Simulation summary

Rb5TlO4 (P2_1/m, #11)
functional: r²SCAN
remark: the crystal is unstable
energy to give off O2: 4.33 eV per molecule